First-principles data

rev-vdW-DF2 run on Ir(CH2CHCH2) adsorbed on the Ir (111) facet finished: net Bader charge on the adsorbate = 0.18 e, work function change on adsorption (one adsorbate per 1.03 nm²) = -1.01 eV, highest harmonic wavenumber of the adsorbate = 3114 cm-1
rev-vdW-DF2 run on H2 adsorbed on Mo(110) precovered with 2.9 (CH3)3CN per nm², 1.75 nm² cell (remark: an adsorbed state may be short-lived; it may split as it lands) finished: net Bader charge on the adsorbate = -0.20 e, work function change on adsorption = -0.05 eV, highest harmonic wavenumber of the adsorbate = 2303 cm-1